DFT results

At the rev-vdW-DF2 level, an adlayer of CH3O on Si-terminated PtSi(011) (axes b < a < c) (1.58 nm² cell) shows a work function Φ at 0.6 nm⁻² of 4.88 eV, a mean Bader partial charge summed over each adsorbate, at 0.6 adsorbates per square nanometer of -0.78 e, a work function Φ at 2.5 nm⁻² of 4.45 eV, a mean Bader partial charge summed over each adsorbate, at 2.5 adsorbates per square nanometer of -0.79 e, a work function Φ at 3.8 nm⁻² of 4.22 eV and a mean Bader partial charge summed over each adsorbate, at 3.8 adsorbates per square nanometer of -0.79 e. According to hybrid DFT (HSE06), an arsenic substitutional on oxygen in monoclinic HfO₂ (global-minimum configuration found for each charge state) (remark: not checked against measurements) has a formation enthalpy change ΔH_f of the defect (q = +1, E_F = E_VBM) at -1.5% hydrostatic volumetric strain of 170 meV, a formation enthalpy change ΔH_f of the defect (q = +1, E_F = E_VBM) at +1.5% hydrostatic volumetric strain of -184 meV, a change in defect formation energy at -2% biaxial strain in the (001) plane for charge state +1, with the Fermi level at the VBM of 598 meV, a change in defect formation energy at +2% biaxial strain in the (001) plane for charge state +1, with the Fermi level at the VBM of -614 meV, a ΔE_f (q = +1, E_F = E_VBM) at -1% strain under uniaxial stress along [100] of 57 meV and a ΔE_f (q = +1, E_F = E_VBM) at +1% strain under uniaxial stress along [100] of -65 meV. According to HSE06 on r2SCAN geometries, a Ga atom (with a share of the trapped electrons; neighbours O at 1.89 and 1.90 Å; H at 1.58 Å; nearest metal Ga at 2.40 Å; 1.3 Å from the defect) at an O vacancy holding one H (charge -1; as H on metal; the missing O was bonded to 2 Ga and 1 Zn; nearest metals Ga at 1.3 Å, Ga at 2.0 Å, Zn at 2.1 Å, Ga at 3.1 Å and Ga at 3.3 Å) in amorphous oxide of Ga and Zn in the atomic ratio 2:1 (remark: such values missed their lab check; a learned potential made the glass; metals trap two of the electrons, and in HSE06 such forms are almost never as stable as charge +1) has a nuclear quadrupole coupling constant C_Q of ⁷¹Ga of -21.7 MHz and a η (EFG) of 0.88. At the DFT (r2SCAN) level, an O atom (bonded to 2 In and 2 Ga; 3.59 Å from the defect) at interstitial H (charge -1; as a hydroxyl; nearest metals Zn at 2.5 Å, Ga at 2.6 Å, In at 2.8 Å, In at 2.9 Å and In at 3.0 Å) in a-InGaZnO (In:Ga:Zn = 2:3:1) (remark: not checked against measurements; a learned potential made the glass; metals trap two of the electrons, and in HSE06 such forms are almost never as stable as charge +1; includes a lasting rearrangement of the glass; without the cell's charged background, about 0.2 eV higher per unit of positive charge; with the core hole its sign may differ) shows an O 1s binding energy shift without final-state effects, relative to the O average in the defect-free film of -0.08 eV and an O 1s binding energy shift in the initial-state approximation, relative to the same atom without the defect of 0.16 eV. According to r2SCAN + spin-orbit coupling + Boltzmann transport with a constant relaxation time, ScIrGe (Pnma) (r2SCAN structure, axes b < a < c) (remark: the same calculation in r2SCAN missed its lab check on Hall coefficients for a constant mean free path; the mean Hall coefficient's sign depends on the scattering that is assumed) has an ordinary Hall coefficient R_0 at 295 K in a weak field parallel to a (negative for electron-like carriers) of 25.1 ×10⁻¹⁰ m³/C, an ordinary R_H (B ∥ b, B → 0, 295 K) of 6.50 ×10⁻¹⁰ m³/C, a low-field ordinary Hall coefficient R_H at 295 K for B ∥ c of -7.53 ×10⁻¹⁰ m³/C and an ordinary R_H at 295 K (low-field limit, directional average, negative if electron-like) of 8.01 ×10⁻¹⁰ m³/C. According to DFT (PBEsol), MoSi2 (I4/mmm) (C11b structure, in shear on (001) along [110], other stresses relaxed) (remark: the same calculation in r2SCAN missed its lab check) has a τ_ideal (true shear stress, first peak) of 35.3 GPa. According to LAK on r2SCAN geometries, a Ga atom (bonded to 4 O; 3.72 Å from the defect) at an O vacancy holding one H (charge +1; as H on metal; the missing O was bonded to 2 Ga and 1 Zn; nearest metals Ga at 1.7 Å, Zn at 1.8 Å, Ga at 3.0 Å, Zn at 3.5 Å and Zn at 3.5 Å) in amorphous oxide of Ga and Zn in the atomic ratio 1:5 (remark: such values missed their lab check; a learned potential made the glass; includes a lasting rearrangement of the glass) has a nuclear quadrupole coupling constant C_Q of ⁷¹Ga of 18.1 MHz. At the HISS level, the oxygen monovacancy in the near-interface region of nitrogen-incorporated SiO₂ on the 4H-SiC polar faces (C-face 4H-SiC(000-1) with nitrided SiO₂, site bonded to 2 Si in the amorphous SiO₂, 5.4 Å from interface 2) (remark: one site in one model; a lower state of another sort isn't counted; not converged with the cell's size; the same calculation in HSE06 missed its lab check) shows a +2/0 trap level above the valence band edge of 4H-SiC of 1.13 eV. According to rev-vdW-DF2, gaseous Pd(C9H12F6NO2)2 (C9H12F6NO2 has SMILES COCCN=C(C)CC([O-])(C(F)(F)F)C(F)(F)F) (from the crystal with space group P-1, 1 formula unit per primitive cell) has a net dipole moment of 0.00 D, a lowest harmonic vibrational wavenumber of 14 cm⁻¹, a mean Pd-O bond length of 2.018 Å and a mean Pd-N bond length of 2.036 Å. At the ωB97M-V//ωB97X-D3(BJ) level, the gas-phase dissociation HfF(NMe2)3⁺ → Hf(NMe2)3 + F⁺ (remark: not checked against measurements) shows a 0 K dissociation energy of 17.24 eV. At the HSE06 on r2SCAN geometries level, a Ga atom (bonded to 5 O; 3.41 Å from the defect) at interstitial H (charge -1; as H on metal; nearest metals Zn at 1.6 Å, Zn at 1.8 Å, Ga at 2.8 Å, Ga at 3.0 Å and In at 3.1 Å) in amorphous InGaZnO4 (cooled at 3 K/ps) (remark: such values missed their lab check; a learned potential made the glass; usually not the lowest form at this charge) shows a nuclear quadrupole coupling constant C_Q of ⁷¹Ga of 11.3 MHz. According to r2SCAN+rVV10, CF₂ on Si(111) whose top Si atoms each carry one CH₃ (non-dissociative adsorption, θ = 0.87 nm⁻²) (remark: at best metastable, as a reacted form is lower in r2SCAN+rVV10) has a Bader net charge on the adsorbed molecule or its fragments of -0.02 e and a shift in the local vacuum level above the surface upon adsorption of -0.02 eV. According to CCSD(T)//ωB97X-D3(BJ), gas-phase RuF₃(NH₂) fragmentation yielding RuF₃ and NH₂ (remark: not checked against measurements; a ground state's spin is unsure) has a 0 K bond dissociation energy of 2.50 eV. At the DFT (r2SCAN) level, an O atom (bonded to 3 Ga; 3.21 Å from the defect) at interstitial H (charge -1; as a hydroxyl; nearest metals Ga at 2.5 Å, Ga at 2.5 Å, Ga at 2.8 Å, Ga at 3.0 Å and Ga at 3.0 Å) in non-crystalline Ga₂O₃ (remark: such values missed their lab check; a learned potential made the glass; metals trap two of the electrons, and in HSE06 such forms are almost never as stable as charge +1; includes a lasting rearrangement of the glass) shows a ¹⁷O QCC (C_Q) of 6.47 MHz and a η (EFG) of 0.06. According to transition-state theory on r2SCAN+rVV10, the reaction [CH3O3S]* + MoCl5 → Cl* + [CH3O3S]MoCl4 at a full inhibitor layer of methanesulfonic acid (bound by MeSO3H + NH2* → CH3SO3* + NH3; 3.4 per nm²) on non-crystalline Si₃N₄ with 4.3 surface NH₂ and 4.3 surface NH per square nanometer (supercell area 1.16 nm², p_gas = 10 Pa) (remark: not checked against measurements; its edge-sharing tetrahedra may be unusually reactive; one patch of a glass that a learned potential made; the slab has a lower form; with estimated vibrations) has a log₁₀ of the Arrhenius prefactor for the surface reaction starting from the adsorbed state, in s⁻¹, at 400 °C of 13.2 and a decadic logarithm of the rate coefficient in s⁻¹ for reaction out of the adsorbed state at 400 °C of -4.1. At the r2SCAN+rVV10 level, charge-compensated Ba-doped tetragonal ZrO₂ (P42/nmc) with Ba on 6.25% of cation sites and vacancies on 3.12% of O sites (no applied stress, one SQS realization with cell contents Zr₃₀Ba₂O₆₂) (remark: not checked against measurements; the tetragonal cell is distorted, and is tetragonal only on average) shows an average high-frequency dielectric constant ε_∞ of 5.01.